Calculated properties

tetragonal PtCuAl₂ (I4̄m2, tetragonal) | SevenNet-l3i5 (machine-learned potential) | minimum optical phonon frequency ω_min at the Γ point (imaginary modes negative) 82.50 cm^-1
tetragonal ordered ZnSe₀.₂Te₀.₈ (I4̄, tetragonal) | Stillinger-Weber (force field) | minimum optical phonon frequency ω_min at the Γ point (imaginary modes negative) 82.65 cm^-1
monoclinic CdSnSiO₅ (C2/c, monoclinic), under an applied pressure of 4 GPa | HSE06 | minimum optical phonon frequency ω_min at the Γ point (imaginary modes negative) 21.37 cm^-1
tetragonal In₂Al₂NSb₃ (P4̄m2, tetragonal) | r²SCAN | minimum optical phonon frequency ω_min at the Γ point (imaginary modes negative) 41.41 cm^-1
tetragonal zinc indium selenide (P4̄2m, tetragonal), -1% (001) biaxial strain | HSE06 | minimum optical phonon frequency ω_min at the Γ point (imaginary modes negative) 57.32 cm^-1
monoclinic LaAuSe₂ (C2/m, monoclinic), -3% (001) biaxial strain | r2SCAN+D3(BJ) | minimum optical phonon frequency ω_min at the Γ point (imaginary modes negative) 33.29 cm^-1
rhombohedral GST-124 (R3m, rhombohedral), uniaxially strained by +2% along [112̄0] | rVV10 | minimum optical phonon frequency ω_min at the Γ point (imaginary modes negative) 31.29 cm^-1
cubic carbon dioxide (Pa3̄, cubic), under an applied pressure of 2 GPa | PET-OMAD-S+D3(BJ) (machine-learned potential) | minimum optical phonon frequency ω_min at the Γ point (imaginary modes negative) 85.22 cm^-1
rhombohedral cuprous nitrate (R3̄c, rhombohedral) | PBEsol | minimum optical phonon frequency ω_min at the Γ point (imaginary modes negative) 108.6 cm^-1
Th2N2Se (P-3m1), +2% uniaxial strain along [1-100] | PBEsol | minimum optical phonon frequency ω_min at the Γ point (imaginary modes negative) 98.50 cm^-1 | ⟨ε∞⟩ 8.318 | long-wavelength refractive index n∞ averaged over polarisation directions 2.884
B2Ga2Al3Sb7 (R3m) | PET-OMat-S (machine-learned potential) | minimum optical phonon frequency ω_min at the Γ point (imaginary modes negative) 27.37 cm^-1
tetragonal KAuSe₂ (P4/mbm, tetragonal) | PET-OMat-S (machine-learned potential) | minimum optical phonon frequency ω_min at the Γ point (imaginary modes negative) 14.38 cm^-1 | κl,avg (300 K) 1.980 W/mK | phonon thermal conductivity perpendicular to the c-axis at 300 K 0.392 W/mK | lattice thermal conductivity in the c direction at 300 K 5.157 W/mK | isotopically pure lattice thermal conductivity κ_pure at 300 K, averaged over x, y and z 1.997 W/mK
GaAl4N5 (Imm2), -0.5% uniaxial strain along [100] | PBEsol | minimum optical phonon frequency ω_min at the Γ point (imaginary modes negative) 153.2 cm^-1 | κl,avg (300 K) 105.6 W/mK | isotopically pure lattice thermal conductivity κ_pure at 300 K, averaged over x, y and z 109.0 W/mK
Sr4NiPtCu2P4 (Imm2), +2% biaxial strain in the (001) plane, other dimensions held | MACE-MPA-0 (machine-learned potential) | minimum optical phonon frequency ω_min at the Γ point (imaginary modes negative) 62.24 cm^-1
RbScS2 (P63/mmc) | PET-OMat-S (machine-learned potential) | minimum optical phonon frequency ω_min at the Γ point (imaginary modes negative) 56.23 cm^-1
tetragonal Pb₅SSe₃Te (I4mm, tetragonal), uniaxially strained by -2.25% along [001] | r²SCAN | minimum optical phonon frequency ω_min at the Γ point (imaginary modes negative) -64.35 cm^-1